DFT-r2SCAN run on C migration along the Σ5 (210)[001] symmetric tilt grain boundary in fcc Ir (remark: this method missed its lab check) finished: energy change on segregation from the lowest-energy site in bulk Ir (negative if energetically favourable) = -1.69 eV